DFT results

## KRbAs$_2$P [Fmmm, No. 69]
HSE06 hybrid DFT results
theoretical energy band gap: 0.98 eV